First-principles data

At the r2SCAN with spin-orbit coupling level, triclinic PbHg₂SeS₂ (P1) shows a VB-edge spin splitting Δv from r2SCAN of 49 meV, a conduction-band-edge spin splitting calculated with r²SCAN of 155 meV, a Rashba parameter at the conduction band minimum (r2SCAN) of 1.45 eV Å, a r²SCAN single-axis weight of the spin polarisation at the bottom of the conduction band of 99 % and a r²SCAN-calculated overall uniaxial share of spin polarisation at the conduction band edge of 98 %.